First-principles data

compound	space group	case	functional	calculated E_g^dir [eV]
AlGaN2	P3m1	-	PBEsol+SOC	2.913
CdZnC4N4S4	I-4	[001] axis strained uniaxially by +1.2%	HSE06@PBE	4.983